Calculated properties

hexagonal Ca1 Li1 P1 (P63/mmc, hexagonal) / r2SCAN meta-GGA / net magnetization 0.00 μB/atom
tetragonal O4 Ru2 Zn1 (P41212, tetragonal) / r2SCAN meta-GGA / net magnetization 0.29 μB/atom
monoclinic S1 Sc2 Te2 (C2/m, monoclinic) / r²SCAN+rVV10 / net magnetization 0.00 μB/atom
tetragonal Co1 Ir1 Ti4 (P4/nbm, tetragonal) / r2SCAN meta-GGA / net magnetization 0.00 μB/atom